Simulation summary

We ran r2SCAN on Sc2CoPt (space group No. 225) and found that its V/N is 17 Å³ per atom.

When TaNb6Al (space group No. 200) is calculated with r2SCAN, the V/N is 18 Å³ per atom.